DFT results

compound, symmetry, case, functional, remark, defect formation enthalpy ΔH_f [eV]
Ag3Al2Zn4, C2/m, "neutral v_Zn defect (next to 6 Ag, 2 Al and 4 Zn), relative to the pure elements, supercell of 36 atoms", HSE, doubtful: it includes the strain energy of another functional's geometry, 0.1
AgGaLa4, P4/mcc, "neutral Ga_La defect, relative to the pure elements, supercell of 24 atoms", GGA-PBEsol, -, -0.1
B3Ti2, Cmcm, "neutral v_B defect (site 1 of 3), supercell of 50 atoms, under boron-rich conditions", optPBE-vdW, doubtful: it includes the strain energy of another functional's geometry, 3.4
strontium monofluorophosphate, P21/c, "neutral v_Sr defect, relative to the pure elements, supercell of 24 atoms", TM, doubtful: it includes the strain energy of another functional's geometry, 11.3
Hf2RuAl3, R-3m, "neutral Al vacancy, 24-atom cell, from the pure elements", N12, -, 2.8
Hf3Se4Te4Ti, P3m1, "neutral Ti_Te defect (site 2 of 4), relative to the pure elements, supercell of 36 atoms", BEEF-vdW, doubtful: it includes the strain energy of another functional's geometry, 2.9
BaZrIr, P4/nmm, "neutral Ir-on-Zr antisite, 24-atom cell, from the pure elements", PET-OMAD-S (machine-learned potential), -, 1.4
MgZnTe2, Pnma, "neutral Zn vacancy, 32-atom cell, from the pure elements", r²SCAN, -, 2.8